{"formula": "monoclinic RbPb3Cl7", "sg": "C2/m, No. 12", "xc": "r2SCAN+rVV10 shifted to the HSE06 gap", "onset of direct absorption at 1 per μm [eV]": 4.30, "computed onset above band gap [eV]": 0.26, "onset of direct absorption at 10 per μm [eV]": 4.48, "direct absorption at 589 nm [per μm]": 0.00, "efficiency of an ideal solar cell 0.5 μm thick by direct absorption [%]": 0.0}
{"formula": "monoclinic Na3Pm2AcSe6", "sg": "C2/m, No. 12", "xc": "r2SCAN+rVV10 shifted to the HSE06 gap", "remark": "4f levels left out", "onset of direct absorption at 1 per μm [eV]": 3.36, "computed onset above band gap [eV]": 0.65, "onset of direct absorption at 10 per μm [eV]": 3.45, "direct absorption at 589 nm [per μm]": 0.00, "efficiency of an ideal solar cell 0.5 μm thick by direct absorption [%]": 1.8}
{"formula": "trigonal Cs2RbSb2Cl9", "sg": "P-3m1, No. 164", "xc": "r2SCAN+rVV10 shifted to the HSE06 gap", "onset of direct absorption at 1 per μm [eV]": 3.01, "computed onset above band gap [eV]": 0.10, "onset of direct absorption at 10 per μm [eV]": 3.23, "direct absorption at 589 nm [per μm]": 0.00, "efficiency of an ideal solar cell 0.5 μm thick by direct absorption [%]": 4.3}
{"formula": "K3Na4Si3(BF4)F18", "sg": "Imm2", "xc": "r2SCAN shifted to the HSE06 gap", "onset of direct absorption at 1 per μm [eV]": 10.27, "computed onset above band gap [eV]": 0.64, "onset of direct absorption at 10 per μm [eV]": 10.87, "direct absorption at 589 nm [per μm]": 0.00, "efficiency of an ideal solar cell 0.5 μm thick by direct absorption [%]": 0.0}
{"formula": "rhombohedral Rb2Zr(IO3)6", "sg": "R-3, No. 148", "xc": "r2SCAN shifted to the HSE06 gap", "onset of direct absorption at 1 per μm [eV]": 4.98, "computed onset above band gap [eV]": 0.26, "onset of direct absorption at 10 per μm [eV]": 5.00, "direct absorption at 589 nm [per μm]": 0.00, "efficiency of an ideal solar cell 0.5 μm thick by direct absorption [%]": 0.0}
{"formula": "NaErGeO4", "sg": "Pnma", "xc": "r2SCAN shifted to the HSE06 gap", "remark": "4f levels left out", "onset of direct absorption at 1 per μm [eV]": 5.73, "computed onset above band gap [eV]": 0.21, "onset of direct absorption at 10 per μm [eV]": 6.53, "direct absorption at 589 nm [per μm]": 0.00, "efficiency of an ideal solar cell 0.5 μm thick by direct absorption [%]": 0.0}
{"formula": "orthorhombic KNa2BO3", "sg": "Pmmn, No. 59", "xc": "r2SCAN shifted to the HSE06 gap", "onset of direct absorption at 1 per μm [eV]": 5.66, "computed onset above band gap [eV]": 0.99, "onset of direct absorption at 10 per μm [eV]": 6.85, "direct absorption at 589 nm [per μm]": 0.00, "efficiency of an ideal solar cell 0.5 μm thick by direct absorption [%]": 0.0}
{"formula": "triclinic C6H9CdCl2N3S", "sg": "P-1, No. 2", "xc": "r2SCAN+rVV10 shifted to the HSE06 gap", "onset of direct absorption at 1 per μm [eV]": 4.27, "computed onset above band gap [eV]": 0.06, "onset of direct absorption at 10 per μm [eV]": 4.28, "direct absorption at 589 nm [per μm]": 0.00, "efficiency of an ideal solar cell 0.5 μm thick by direct absorption [%]": 0.0}
{"formula": "triclinic C14H7F4NO", "sg": "P-1, No. 2", "xc": "r2SCAN+rVV10 shifted to the HSE06 gap", "onset of direct absorption at 1 per μm [eV]": 2.80, "computed onset above band gap [eV]": 0.00, "onset of direct absorption at 10 per μm [eV]": 2.80, "direct absorption at 589 nm [per μm]": 0.00, "efficiency of an ideal solar cell 0.5 μm thick by direct absorption [%]": 5.7}
{"formula": "monoclinic BaZnMn2F8", "sg": "P2/m, No. 10", "xc": "r2SCAN+U shifted to the HSE06 gap", "onset of direct absorption at 1 per μm [eV]": 5.98, "computed onset above band gap [eV]": 1.24, "onset of direct absorption at 10 per μm [eV]": 7.66, "direct absorption at 589 nm [per μm]": 0.00, "efficiency of an ideal solar cell 0.5 μm thick by direct absorption [%]": 0.0}
{"formula": "triclinic C13H10ClNO", "sg": "P-1, No. 2", "xc": "r2SCAN+rVV10 shifted to the HSE06 gap", "onset of direct absorption at 1 per μm [eV]": 4.07, "computed onset above band gap [eV]": 0.05, "onset of direct absorption at 10 per μm [eV]": 4.12, "direct absorption at 589 nm [per μm]": 0.00, "efficiency of an ideal solar cell 0.5 μm thick by direct absorption [%]": 0.0}
{"formula": "triclinic Hf2ON2", "sg": "P1, No. 1", "xc": "r2SCAN shifted to the HSE06 gap", "onset of direct absorption at 1 per μm [eV]": 3.48, "computed onset above band gap [eV]": 0.06, "onset of direct absorption at 10 per μm [eV]": 3.77, "direct absorption at 589 nm [per μm]": 0.00, "efficiency of an ideal solar cell 0.5 μm thick by direct absorption [%]": 1.3}
{"formula": "trigonal dipotassium hexafluorostannate", "sg": "P-3m1, No. 164", "xc": "r2SCAN shifted to the HSE06 gap", "onset of direct absorption at 1 per μm [eV]": 8.09, "computed onset above band gap [eV]": 0.23, "onset of direct absorption at 10 per μm [eV]": 8.48, "direct absorption at 589 nm [per μm]": 0.00, "efficiency of an ideal solar cell 0.5 μm thick by direct absorption [%]": 0.0}
{"formula": "monoclinic K3GdAs2S8", "sg": "C2/c, No. 15", "xc": "r2SCAN+rVV10 shifted to the HSE06 gap", "onset of direct absorption at 1 per μm [eV]": 3.16, "computed onset above band gap [eV]": 0.41, "onset of direct absorption at 10 per μm [eV]": 3.59, "direct absorption at 589 nm [per μm]": 0.00, "efficiency of an ideal solar cell 0.5 μm thick by direct absorption [%]": 2.9}
{"formula": "C7H6O2S5", "sg": "P21", "xc": "r2SCAN+rVV10 shifted to the HSE06 gap", "onset of direct absorption at 1 per μm [eV]": 3.02, "computed onset above band gap [eV]": 0.18, "onset of direct absorption at 10 per μm [eV]": 3.03, "direct absorption at 589 nm [per μm]": 0.00, "efficiency of an ideal solar cell 0.5 μm thick by direct absorption [%]": 3.0}
{"formula": "trigonal Rb3Ho(BO3)2", "sg": "P-3m1, No. 164", "xc": "r2SCAN shifted to the HSE06 gap", "remark": "4f levels left out", "onset of direct absorption at 1 per μm [eV]": 5.43, "computed onset above band gap [eV]": 1.07, "onset of direct absorption at 10 per μm [eV]": 7.20, "direct absorption at 589 nm [per μm]": 0.00, "efficiency of an ideal solar cell 0.5 μm thick by direct absorption [%]": 0.0}
{"formula": "Rb4At3Br", "sg": "Cmmm", "xc": "r2SCAN shifted to the HSE06 gap + SOC", "onset of direct absorption at 1 per μm [eV]": 3.27, "computed onset above band gap [eV]": 0.07, "onset of direct absorption at 10 per μm [eV]": 4.70, "direct absorption at 589 nm [per μm]": 0.00, "efficiency of an ideal solar cell 0.5 μm thick by direct absorption [%]": 2.4}
{"formula": "orthorhombic KLuMnS3", "sg": "Cmcm, No. 63", "xc": "r2SCAN shifted to the HSE06 gap", "onset of direct absorption at 1 per μm [eV]": 3.44, "computed onset above band gap [eV]": 0.20, "onset of direct absorption at 10 per μm [eV]": 3.56, "direct absorption at 589 nm [per μm]": 0.00, "efficiency of an ideal solar cell 0.5 μm thick by direct absorption [%]": 1.6}
{"formula": "orthorhombic SrMn2O4", "sg": "Pmmn, No. 59", "xc": "r2SCAN+U shifted to the HSE06 gap", "onset of direct absorption at 1 per μm [eV]": 3.60, "computed onset above band gap [eV]": 0.03, "onset of direct absorption at 10 per μm [eV]": 5.11, "direct absorption at 589 nm [per μm]": 0.00, "efficiency of an ideal solar cell 0.5 μm thick by direct absorption [%]": 0.8}
{"formula": "rhombohedral Cs6UO6", "sg": "R-3, No. 148", "xc": "r2SCAN shifted to the HSE06 gap + SOC", "onset of direct absorption at 1 per μm [eV]": 4.13, "computed onset above band gap [eV]": 0.75, "onset of direct absorption at 10 per μm [eV]": 4.88, "direct absorption at 589 nm [per μm]": 0.00, "efficiency of an ideal solar cell 0.5 μm thick by direct absorption [%]": 0.1}
{"formula": "GdFeO3", "sg": "Pnma", "xc": "r2SCAN+U shifted to the HSE06 gap", "onset of direct absorption at 1 per μm [eV]": 3.73, "computed onset above band gap [eV]": 0.08, "onset of direct absorption at 10 per μm [eV]": 3.94, "direct absorption at 589 nm [per μm]": 0.00, "efficiency of an ideal solar cell 0.5 μm thick by direct absorption [%]": 0.5}
{"formula": "orthorhombic CsYMnS3", "sg": "Cmcm, No. 63", "xc": "r2SCAN+rVV10 shifted to the HSE06 gap", "onset of direct absorption at 1 per μm [eV]": 3.34, "computed onset above band gap [eV]": 0.20, "onset of direct absorption at 10 per μm [eV]": 3.84, "direct absorption at 589 nm [per μm]": 0.00, "efficiency of an ideal solar cell 0.5 μm thick by direct absorption [%]": 2.0}
{"formula": "beta-lithium iron(II) phosphate", "xc": "r2SCAN+U shifted to the HSE06 gap", "onset of direct absorption at 1 per μm [eV]": 5.54, "computed onset above band gap [eV]": 1.37, "onset of direct absorption at 10 per μm [eV]": 6.37, "direct absorption at 589 nm [per μm]": 0.00, "efficiency of an ideal solar cell 0.5 μm thick by direct absorption [%]": 0.0}
{"formula": "orthorhombic Na2LiZnCl5", "sg": "Cmc21, No. 36", "xc": "r2SCAN shifted to the HSE06 gap", "onset of direct absorption at 1 per μm [eV]": 5.74, "computed onset above band gap [eV]": 0.10, "onset of direct absorption at 10 per μm [eV]": 6.54, "direct absorption at 589 nm [per μm]": 0.00, "efficiency of an ideal solar cell 0.5 μm thick by direct absorption [%]": 0.0}
{"formula": "monoclinic K3Y2ScS6", "sg": "C2/m, No. 12", "xc": "r2SCAN+rVV10 shifted to the HSE06 gap", "onset of direct absorption at 1 per μm [eV]": 3.91, "computed onset above band gap [eV]": 0.80, "onset of direct absorption at 10 per μm [eV]": 3.98, "direct absorption at 589 nm [per μm]": 0.00, "efficiency of an ideal solar cell 0.5 μm thick by direct absorption [%]": 0.1}
{"formula": "monoclinic KGdP4O12", "sg": "P21, No. 4", "xc": "r2SCAN shifted to the HSE06 gap", "onset of direct absorption at 1 per μm [eV]": 7.50, "computed onset above band gap [eV]": 0.11, "onset of direct absorption at 10 per μm [eV]": 9.84, "direct absorption at 589 nm [per μm]": 0.00, "efficiency of an ideal solar cell 0.5 μm thick by direct absorption [%]": 0.0}
{"formula": "monoclinic LaTa(PO4)2(SO4)", "sg": "Cc, No. 9", "xc": "r2SCAN shifted to the HSE06 gap", "onset of direct absorption at 1 per μm [eV]": 5.07, "computed onset above band gap [eV]": 0.29, "onset of direct absorption at 10 per μm [eV]": 5.30, "direct absorption at 589 nm [per μm]": 0.00, "efficiency of an ideal solar cell 0.5 μm thick by direct absorption [%]": 0.0}
{"formula": "monoclinic C12H4F6", "sg": "C2/c, No. 15", "xc": "r2SCAN+rVV10 shifted to the HSE06 gap", "onset of direct absorption at 1 per μm [eV]": 4.86, "computed onset above band gap [eV]": 0.04, "onset of direct absorption at 10 per μm [eV]": 4.86, "direct absorption at 589 nm [per μm]": 0.00, "efficiency of an ideal solar cell 0.5 μm thick by direct absorption [%]": 0.0}
{"formula": "trigonal CsMnIO6", "sg": "P312, No. 149", "xc": "r2SCAN shifted to the HSE06 gap", "onset of direct absorption at 1 per μm [eV]": 4.19, "computed onset above band gap [eV]": 0.11, "onset of direct absorption at 10 per μm [eV]": 4.68, "direct absorption at 589 nm [per μm]": 0.00, "efficiency of an ideal solar cell 0.5 μm thick by direct absorption [%]": 0.0}
{"formula": "triclinic Na2Mg(SeO4)2·2H2O", "sg": "P-1, No. 2", "xc": "r2SCAN shifted to the HSE06 gap", "onset of direct absorption at 1 per μm [eV]": 6.38, "computed onset above band gap [eV]": 0.47, "onset of direct absorption at 10 per μm [eV]": 6.97, "direct absorption at 589 nm [per μm]": 0.00, "efficiency of an ideal solar cell 0.5 μm thick by direct absorption [%]": 0.0}
{"formula": "monoclinic C7H7BrO", "sg": "P21, No. 4", "xc": "r2SCAN+rVV10 shifted to the HSE06 gap", "onset of direct absorption at 1 per μm [eV]": 4.89, "computed onset above band gap [eV]": 0.36, "onset of direct absorption at 10 per μm [eV]": 4.93, "direct absorption at 589 nm [per μm]": 0.00, "efficiency of an ideal solar cell 0.5 μm thick by direct absorption [%]": 0.0}
{"formula": "triclinic C15H18N2O4S", "sg": "P-1, No. 2", "xc": "r2SCAN+rVV10 shifted to the HSE06 gap", "onset of direct absorption at 1 per μm [eV]": 3.83, "computed onset above band gap [eV]": 0.04, "onset of direct absorption at 10 per μm [eV]": 3.83, "direct absorption at 589 nm [per μm]": 0.00, "efficiency of an ideal solar cell 0.5 μm thick by direct absorption [%]": 0.2}